First-principles data

At the GGA-PBEsol level, In4Al4PNAs6 (space group I-42m) shows a ΔE_mix vs. P-4m2 In2Al2PAs3 and P-4m2 In2Al2NAs3 of -7.019 meV/atom.